Simulation summary

| crystal | symmetry | case | functional | result |
|---|---|---|---|---|
| Ag2HgSiSeS3 | Cm | interstitial H | r²SCAN, against HSE06's band edges | formation energy of interstitial H⁺ with the Fermi level at the valence band maximum 0.38 eV |
| ZnHoPO | No. 186 | hydrogen interstitial (H<sub>i</sub>) | the study of a defect (r²SCAN, against HSE06's band edges) | formation energy of interstitial H⁺ with the Fermi level at the valence band maximum 1.35 eV; formation energy of the defect with the Fermi level at mid-gap, under growth conditions that favour it 0.56 eV |
| Pd<sub>3</sub>NiS<sub>4</sub> | No. 84 | hydrogen interstitial (H<sub>i</sub>) | r²SCAN, against HSE06's band edges | formation energy of interstitial H⁺ with the Fermi level at the valence band maximum 0.04 eV |
| Li3Nb2WO6 | P-1 | interstitial H | r²SCAN, against HSE06's band edges | formation energy of interstitial H⁺ with the Fermi level at the valence band maximum 2.31 eV |
| GeSi8C9 | I-4m2 | interstitial H | the study of a defect (r²SCAN+rVV10, against HSE06's band edges) | formation energy of interstitial H⁺ with the Fermi level at the valence band maximum 1.24 eV; formation energy of the defect with the Fermi level at mid-gap, under growth conditions that favour it 2.37 eV |
| alpha-SnO | P4/nmm | interstitial H | r²SCAN+rVV10, against HSE06's band edges | formation energy of interstitial H⁺ with the Fermi level at the valence band maximum 1.74 eV |
| rhodium diselenide | No. 62 | hydrogen interstitial (H<sub>i</sub>) | r²SCAN, against HSE06's band edges | formation energy of interstitial H⁺ with the Fermi level at the valence band maximum 0.87 eV |
| SnHgAg<sub>2</sub>SeS<sub>3</sub> | No. 8 | hydrogen interstitial (H<sub>i</sub>) | r²SCAN+rVV10, against HSE06's band edges | formation energy of interstitial H⁺ with the Fermi level at the valence band maximum 0.38 eV |